Simulation summary

r²SCAN+U gives BiFeO6Sb [No. 149] (600 K) a wavenumber below which vibrational modes carry 50% of the heat current of 59 cm-1 and a wavenumber below which vibrational modes carry 90% of the heat current of 224 cm-1.
r²SCAN predicts that MnN3Sr2 [No. 64] (300 K) has a wavenumber below which vibrational modes carry 50% of the heat current of 59 cm-1 and a wavenumber below which vibrational modes carry 90% of the heat current of 282 cm-1.
r²SCAN predicts that CdBeS2 [P-4m2] (at 600 K) has a wavenumber below which vibrational modes carry 50% of the heat current of 56 cm-1 and a wavenumber below which vibrational modes carry 90% of the heat current of 200 cm-1.
r²SCAN predicts that Hf2N2Se [No. 164] (600 K) has a wavenumber below which vibrational modes carry 50% of the heat current of 96 cm-1 and a wavenumber below which vibrational modes carry 90% of the heat current of 189 cm-1.